Simulation summary

Task: estimate the r²SCAN+rVV10//rev-vdW-DF2 result for a layer of atomically adsorbed Cl on θ-CuAl2(101) terminated by both Al and Cu (surface cell area 1.41 nm²) (remark: not checked against measurements; the surface itself rearranges; at best metastable in rev-vdW-DF2; lies above a mixture of thinner and denser layers in rev-vdW-DF2; may be far too high, as forms that rebuild the surface were set aside).
Answer: integral formation energy per adsorbate at 10.7 nm⁻², referred to gaseous Cl2 -2.18 eV

Q: What does rev-vdW-DF2 give for a cyclopentadienyl adlayer on Al-terminated Ni2Al3(10-11) (surface cell area 1.93 nm²) (remark: not checked against measurements)?
A: The mean reaction energy per adsorbate for forming the adlayer from CH4(g) and H2(g), at 0.5 nm⁻² is 4.32 eV, the mean reaction energy per adsorbate for forming the adlayer from CH4(g) and H2(g), at 1.0 nm⁻² is 4.40 eV, the mean reaction energy per adsorbate for forming the adlayer from CH4(g) and H2(g), at 1.6 nm⁻² is 4.47 eV, the mean reaction energy per adsorbate for forming the adlayer from CH4(g) and H2(g), at 2.1 nm⁻² is 4.52 eV, the mean reaction energy per adsorbate for forming the adlayer from CH4(g) and H2(g), at 2.6 nm⁻² is 4.65 eV and the mean reaction energy per adsorbate for forming the adlayer from CH4(g) and H2(g), at 3.1 nm⁻² is 4.75 eV.

Task: estimate the rev-vdW-DF2 result for an adlayer of NH2 on Si/Ti-terminated Ti5Si3(0001) (1.44 nm² cell) (remark: not checked against measurements).
Answer: mean reaction energy per adsorbate for forming the adlayer from NH3(g) and H2(g), at 11.1 nm⁻² -0.48 eV

Q: What does RPBE//rev-vdW-DF2 give for an adlayer of atomic H on Al-terminated D023-ZrAl3(110) (surface cell area 1.47 nm²) (remark: not checked against measurements)?
A: The integral formation energy per adsorbate at 0.7 nm⁻², referred to gaseous H2 is -0.18 eV, the integral formation energy per adsorbate at 4.1 nm⁻², referred to gaseous H2 is -0.14 eV, the integral formation energy per adsorbate at 6.1 nm⁻², referred to gaseous H2 is -0.12 eV, the integral formation energy per adsorbate at 8.2 nm⁻², referred to gaseous H2 is -0.09 eV, the integral formation energy per adsorbate at 12.2 nm⁻², referred to gaseous H2 is 0.00 eV and the integral formation energy per adsorbate at 20.4 nm⁻², referred to gaseous H2 is 0.06 eV.

Q: What does r²SCAN+rVV10//rev-vdW-DF2 give for CH3O overlayer on Ir(100) (surface cell area 1.19 nm²)?
A: The Ē_f per adsorbate (θ = 0.8 nm⁻², zero of energy: CH4(g), H2O(g), H2(g)) is 0.53 eV, the Ē_f per adsorbate (θ = 2.5 nm⁻², zero of energy: CH4(g), H2O(g), H2(g)) is 0.54 eV, the Ē_f per adsorbate (θ = 4.2 nm⁻², zero of energy: CH4(g), H2O(g), H2(g)) is 0.57 eV, the Ē_f per adsorbate (θ = 5.0 nm⁻², zero of energy: CH4(g), H2O(g), H2(g)) is 0.60 eV, the Ē_f per adsorbate (θ = 6.7 nm⁻², zero of energy: CH4(g), H2O(g), H2(g)) is 0.64 eV and the Ē_f per adsorbate (θ = 7.6 nm⁻², zero of energy: CH4(g), H2O(g), H2(g)) is 0.76 eV.

Q: What does RPBE//rev-vdW-DF2 give for the CN-covered Al/Cu-terminated η2-CuAl(001) surface (axes b < c < a) (surface cell area 1.23 nm²) (remark: not checked against measurements; the surface itself rearranges; at best metastable in rev-vdW-DF2; may be far too high, as forms that rebuild the surface were set aside)?
A: The Ē_f per adsorbate (θ = 8.1 nm⁻², zero of energy: CH4(g), NH3(g), H2(g)) is 2.99 eV and the Ē_f per adsorbate (θ = 10.6 nm⁻², zero of energy: CH4(g), NH3(g), H2(g)) is 3.39 eV.

Task: estimate the rev-vdW-DF2 result for an adlayer of Cp on Al-terminated NiAl(100) (1.0 nm² cell) (remark: not checked against measurements; a forced packing, past saturation).
Answer: mean reaction energy per adsorbate for forming the adlayer from CH4(g) and H2(g), at 5.0 nm⁻² 5.18 eV and mean reaction energy per adsorbate for forming the adlayer from CH4(g) and H2(g), at 6.0 nm⁻² 5.67 eV